* AlSi2Y [No. 164]: MACE-MPA-0 (machine-learned potential) atomic volume 19.6 Å³/atom
* GeInTe3 [No. 162]: r2SCAN+D3(BJ) atomic volume 31.9 Å³/atom
* Ca2WO3F4 [Cc]: PBEsol atomic volume 14.4 Å³/atom
* O6Sb2Zn3 [No. 14]: PBEsol atomic volume 15.7 Å³/atom
* MnS6V2 [No. 12]: rVV10 atomic volume 17.8 Å³/atom
* MgZnPbMnO6 [R3]: PET-OMat-S+D3(BJ) (machine-learned potential) atomic volume 11.1 Å³/atom
* Sr4NbSb3O14 [Cm]: PBEsol atomic volume 14.0 Å³/atom
* CdGa4Sb4Te [Cm]: PET-OMAD-S (machine-learned potential) atomic volume 29.6 Å³/atom
* Pd5Ag [C2/m]: HISS atomic volume 15.4 Å³/atom
* Mo2Co3Pt4 [C2/m]: EAM (force field) atomic volume 13.8 Å³/atom
* Au4Cu2Zn3 [No. 12]: PET-OMAD-S (machine-learned potential) atomic volume 14.6 Å³/atom
* Hf2Zr4FeSn2 [Amm2]: HSE06 atomic volume 21.1 Å³/atom
* Co4NiRu5 [No. 83]: PBEsol atomic volume 11.8 Å³/atom
* AgBa2Sr [No. 62]: r2SCAN+rVV10 atomic volume 46.3 Å³/atom
* Hf2PtSe10Sn2 [No. 8]: r2SCAN+rVV10 atomic volume 25.2 Å³/atom
* CoPdTi4 [No. 10]: EAM (force field) atomic volume 16.4 Å³/atom